DFT results

Compound; Space group; Case; Method; Remark; Result
MnPd2 intermetallic; #69; -; LDA; -; magnetic moment 0.0 μB per atom
Sb2GaP2As; #44; -; PBEsol; -; ΔHf 0.2 eV/atom
Ga6AlPSb6; Imm2; -2% biaxial strain in the (001) plane; HSE06; -; theoretical energy band gap 1.0 eV
IrPdGe2Si2; #166; -; r²SCAN; -; DOS near EF (about ±0.2 eV) 0.235 states/eV per atom
HfRuGe; Pnma; -; HSE06; doubtful: it includes the strain energy of another functional's geometry; ΔE (vs. P-62m phase) 23.91 meV per atom
L10 MnNi; -; -; r²SCAN; -; ΔHf -0.2 eV/atom
C8H8N4O2; #14; -; HSE06+D3; -; longest center-to-vertex distance in the H coordination polyhedron 1.094 Å
Ba3Tb2O5Cl2; #139; -; HSEsol; -; magnetic moment 1.0 μB per atom
MgCd3S2Se2; #160; -; BLYP; doubtful: it includes the strain energy of another functional's geometry; ΔHf -0.9 eV/atom
MgBeSnPbAs4; #5; ordered variant in C2; PBEsol; -; cell volume per atom 25 Å³ per atom
CuScS2 (copper scandium sulfide); #115; -; r2SCANh; -; "strong-absorption onset (α = 10 μm⁻¹) 2.986 eV; reflectance at 589 nm 23.64 %; 589 nm refractive index 2.892; optical constant k at λ = 589 nm 0.000; 193 nm refractive index 2.169; optical constant k at λ = 193 nm 1.331"
Hf2TiTe6 (hafnium titanium telluride); #12; (100) biaxial strain, ε = -1%; rev-vdW-DF2; -; "DOS near EF (about ±0.2 eV) 0.355 states/eV per atom; energy difference ΔE with respect to the unstrained lattice 0.960 meV per atom; average in-plane stress (σxx + σyy)/2 (tensile > 0) -0.507 GPa"